Computed values

CsBrCl2 (space group R-3m) was studied in r²SCAN+rVV10, where its maximum zone-center phonon frequency (no LO–TO splitting) equals 274 cm-1, its Raman shift of the strongest line from 150 to 450 cm⁻¹ equals 274 cm-1, its Raman scattering efficiency of the strongest peak in the 150–450 cm⁻¹ range equals 1041.5 10⁻⁹ per cm and steradian, its total Raman efficiency S_tot in the 150–450 cm⁻¹ window without LO lines equals 1041.5 10⁻⁹ per cm and steradian and its area of the most intense Raman band in the 150–450 cm⁻¹ range as a percentage of the full-spectrum area equals 52 %.
SnCl₃ (space group R3̄) was studied in r²SCAN+rVV10, where its maximum zone-center phonon frequency (no LO–TO splitting) equals 303 cm-1, its Raman shift of the strongest line from 150 to 450 cm⁻¹ equals 303 cm-1, its Raman scattering efficiency of the strongest peak in the 150–450 cm⁻¹ range equals 2238.3 10⁻⁹ per cm and steradian, its total Raman efficiency S_tot in the 150–450 cm⁻¹ window without LO lines equals 3542.5 10⁻⁹ per cm and steradian and its contribution of the strongest Raman mode between 150 and 450 cm⁻¹ to the total peak area above 50 cm⁻¹ (without longitudinal optical modes) equals 55 %.